Calculated properties

crystal & space group & case & method & electron affinity χ [eV] \\
\hline
α-NbO$_{2}$ & I4$_{1}$/a, No. 88 & (110) slab, O termination above O and Nb, from the bulk band edges & DFT (r2SCAN) & 4.5 \\